{"compound": "rutile TiO2 with 1 Zr for Ti in 16 formula units", "system": "stress-free, space group Fmm2, the ideal rutile cell's axes a ≤ b", "method": "DFT-PBEsol", "remark": "not checked against measurements; functionals disagree on whether it's polar; the cell is polar, so this may be a frozen ferroelectric's response; undoped rutile TiO2 comes out much too soft; includes local shifts around the defects", "ionic polarisation (point-charge model, formal valences) [μC/cm²]": 9.2}
{"compound": "wurtzite-structure Al0.67Sc0.33N with 8.33% of its cation sites occupied by Ga", "system": "(0001) monodomain film, in-plane biaxial strain +2%, a single quasi-random Al28Sc16Ga4N48 configuration", "method": "DFT-r2SCAN", "remark": "not checked against measurements", "piezoelectric constant e33 [C/m²]": 3.10, "piezoelectric constant e31 [C/m²]": -0.65, "piezoelectric constant e15 [C/m²]": -0.11, "effective piezoelectric stress coefficient e31,f of a clamped film [C/m²]": -2.95}